{"formula": "amorphous oxide of In and Zn in the atomic ratio 2:1", "case": "O atom (bonded to 2 In and 2 Zn at 2.07 to 2.32 Å), non-defective cell, melt-quench realization 4", "xc": "LAK on r²SCAN geometries", "remark": "such values missed their lab check; a learned potential made the glass", "¹⁷O quadrupolar coupling constant C_Q [MHz]": -2.08}
{"formula": "SiH2(NEt2)2 adsorbed on hydroxylated wurtzite ZnO(0001), with 5.6 bridging OH per nm²", "case": "molecular adsorption, coverage 0.69 nm⁻²", "xc": "HSE06-D3//r²SCAN+rVV10", "remark": "not checked against measurements; the slab has an unscreened polarization field; a bond of the surface opens", "adsorption energy (negative if bound) [eV]": -2.06}
{"formula": "indium aluminum phosphide (InAl3P4)", "sg": "P-43m", "case": "Fe in an interstitial position (Fe_i), alloy with an ordered atomic arrangement", "xc": "HSE06", "remark": "a lower state may be missing; this method missed its lab check on levels", "PL FWHM (300 K, electron capture, initial charge +2) [eV]": 0.22}
{"formula": "reaction Al(dmap)(CH3)* → Al(CH3)* + dmap* on Al/Cu-terminated θ-CuAl2(101)", "case": "dmap: 1-dimethylamino-2-propoxide", "xc": "optB88-vdW//rev-vdW-DF2", "remark": "the same calculation in rev-vdW-DF2 missed its lab check", "E_a from the adsorbed reactant [eV]": 1.42}